First-principles data

Zn_Hf defect near the interface between amorphous HfO2 and the amorphous InGaZn4O7 beneath it, distance to interface 1 = 1.0 Å, in a-HfO2, O coordination number 5
functional: r²SCAN
remark: one site in one model; a metastable level in HSE06; the glass itself may hold the carrier; the same calculation in HSE06 missed its lab check
Fermi level above the amorphous InGaZn4O7 VBM at which charge states +2 and +1 have equal formation energy: 0.33 eV
Fermi level above the amorphous InGaZn4O7 VBM at which charge states +1 and 0 have equal formation energy: 0.43 eV
Fermi level above the amorphous InGaZn4O7 VBM at which charge states 0 and -1 have equal formation energy: 0.73 eV
Fermi level above the amorphous InGaZn4O7 VBM at which charge states -1 and -2 have equal formation energy: 0.64 eV

H interstitial near the amorphous Al2O3/amorphous InGaZn4O7 interface, 6.9 Å deep in the amorphous InGaZn4O7 measured from interface #2, number of bonds: 1 to O for charge +1 e, 1 to In and 1 to Zn for charge -1 e
functional: HSE
remark: one site in one model; one charge is only metastable; the glass itself may hold the carrier; includes a wider rearrangement of the stack; this method missed its lab check
Fermi level above the amorphous InGaZn4O7 VBM at which charge states +1 and -1 have equal formation energy: 2.98 eV
trap depth below the conduction band of amorphous InGaZn4O7, +1/-1 transition: -0.51 eV
Fermi level above the amorphous Al2O3 VBM at which charge states +1 and -1 have equal formation energy: 3.28 eV
trap depth below the conduction band of amorphous Al2O3, +1/-1 transition: 2.16 eV